First-principles data

1. V2Os2H3(100) surface [No. 55]: r2SCAN work function Φ 4.8 eV
2. Zr2SBr2(0001) surface [No. 166]: r²SCAN+D4 work function Φ 3.6 eV